Calculated properties

When Pb₃(BO₃)₂ [C2/m] is calculated with optB86b-vdW, the density is 7.39 g/cm³ and the energy above competing phases is 16 meV/atom. When YAl [Cmcm] is calculated with r2SCAN meta-GGA, the density is 3.76 g/cm³, the energy above competing phases is 9 meV/atom, the cohesive energy is 4.33 eV/atom and the states at Fermi level is 0.64 per eV per atom. When it is measured, the density is 3.921 g/cm³ (X-ray density). We ran DFT (PBEsol) on Ba15PdHf16O48 [Imm2] and found that its density is 8.42 g/cm³ and its energy above competing phases is 29 meV/atom. We ran DFT (PBEsol) on YZr₅N₄ [C2/m] and found that its density is 6.75 g/cm³ and its states at Fermi level is 0.47 per eV per atom. We ran r2SCAN meta-GGA on FeCo₅Al₄ [R3̄m] and found that its density is 6.68 g/cm³, its energy above competing phases is 27 meV/atom, its cohesive energy is 4.72 eV/atom and its states at Fermi level is 0.44 per eV per atom. We ran r²SCAN+rVV10 on CoAs₂O₆ [P3̄1m] and found that its density is 5.76 g/cm³, its energy above competing phases is -41 meV/atom and its cohesive energy is 4.52 eV/atom. When Sr2Bi2O2S3 [C2/m] is calculated with r2SCAN meta-GGA, the density is 5.82 g/cm³ and the cohesive energy is 4.24 eV/atom. We ran r2SCAN meta-GGA on CaSiO₃ [C2/c] and found that its density is 3.09 g/cm³, its energy above competing phases is 41 meV/atom and its cohesive energy is 6.29 eV/atom. Experimentally, CaSiO3 (wollastonite, P-1) has a density of 2.8 g/cm³ (specific gravity of mineral). We ran r²SCAN+rVV10 on CuMg₂GaS₄ [I4̄2m] and found that its density is 3.16 g/cm³, its energy above competing phases is 53 meV/atom and its cohesive energy is 4.03 eV/atom. We ran r2SCAN meta-GGA on Zr₁₈Se₃₅ [P3m1] (non-spin-polarized) and found that its density is 5.03 g/cm³, its cohesive energy is 5.15 eV/atom and its states at Fermi level is 0.348 per eV per atom. When KIn₂Bi₂ [P6̄m2] is calculated with r²SCAN+rVV10, the density is 6.08 g/cm³, the cohesive energy is 2.47 eV/atom and the states at Fermi level is 0.362 per eV per atom. When YZr₂Sn [P4/mmm] is calculated with r2SCAN meta-GGA, the density is 6.73 g/cm³, the energy above competing phases is 215 meV/atom, the cohesive energy is 5.02 eV/atom and the states at Fermi level is 0.77 per eV per atom. When Mn₃WO₆ [R3] is calculated with r²SCAN+U, the density is 6.41 g/cm³ and the energy above competing phases is 9 meV/atom. We ran r2SCAN meta-GGA on CaPdF₄ [I4/mcm] and found that its density is 4.60 g/cm³, its energy above competing phases is 11 meV/atom and its cohesive energy is 4.42 eV/atom. When it is measured, the density is 4.58 g/cm³ (KBrF4 type, X-ray). We ran r2SCAN meta-GGA on Ta53Sn [Pm-3m] (no spin) and found that its density is 16.49 g/cm³, its cohesive energy is 7.87 eV/atom and its states at Fermi level is 1.179 per eV per atom. We ran r²SCAN+rVV10 on CsBi₅Te₈ [C2/m] and found that its density is 6.85 g/cm³, its energy above competing phases is 19 meV/atom and its cohesive energy is 2.79 eV/atom. We ran revTPSS on Pd2Si [P-62m] and found that its density is 9.63 g/cm³ and its states at Fermi level is 0.20 per eV per atom. Experimentally, it has a density of 9.46 g/cm³ (hexagonal, large cell). When LiCaAsO₄ [Cmcm] is calculated with r2SCAN meta-GGA, the density is 3.50 g/cm³, the energy above competing phases is 31 meV/atom and the cohesive energy is 4.87 eV/atom. We ran r²SCAN+U on Gd₇Ti₈O₂₆ [P1] and found that its density is 5.90 g/cm³ and its energy above competing phases is 74 meV/atom. When Zn7BeFe4(PO4)8 [P1] is calculated with r²SCAN+U, the density is 3.90 g/cm³ and the energy above competing phases is 13 meV/atom. When Sr₂Pd₂Sn [C2/c] is calculated with r²SCAN+rVV10, the density is 6.71 g/cm³, the cohesive energy is 4.01 eV/atom and the states at Fermi level is 0.647 per eV per atom. We ran BEEF-vdW on Pd₁₄AgSb [P4/mmm] and found that its density is 11.01 g/cm³, its energy above competing phases is 0 meV/atom and its states at Fermi level is 1.35 per eV per atom. When pyrochlore Ce₂Nd₂O₇ is calculated with r²SCAN+rVV10, the density is 6.72 g/cm³ and the energy above competing phases is 65 meV/atom. When NdIr₃B₂ [P6/mmm] is calculated with r2SCAN meta-GGA, the density is 15.00 g/cm³, the energy above competing phases is 31 meV/atom and the states at Fermi level is 0.36 per eV per atom.